{"formula": "Mg2GaAl2InO8", "sg": "Cm", "xc": "HSE", "onset of strong absorption (10 per μm) [eV]": 5.987, "reflectance at 589 nm [%]": 7.183, "refractive index at 589 nm": 1.732, "extinction coefficient at 589 nm": 0.000, "refractive index at 193 nm": 1.940, "extinction coefficient at 193 nm": 0.211}
{"formula": "monoclinic K2HSBr", "sg": "P21/m, #11", "xc": "HSE", "lattice constant a [Å]": 6.660, "lattice constant b [Å]": 4.860, "lattice constant c [Å]": 9.060}